Within r2SCAN+rVV10, Cs3KHBr5 in P-62m is found to have a magnetic moment of 0.00 μB per atom. Within DD-RSH-CAM with spin-orbit coupling, tetragonal Cs2Al[B(OH)4](OH)4 in P-4 is found to have a calculated excess of the least direct gap over the band gap by DD-RSH-CAM of 0.25 eV. hexagonal Hf2Zr3Ir3N in P6_3/mcm was studied in a learned potential, Reuss's bound at 300 K, on a structure that the potential relaxed and DFT didn't, where its Reuss bulk modulus at 300 K by a learned potential equals 195.9 GPa. Within HSE, orthorhombic Ge5Te3Br4 in Imm2 is found to have a calculated least direct gap of 1.47 eV.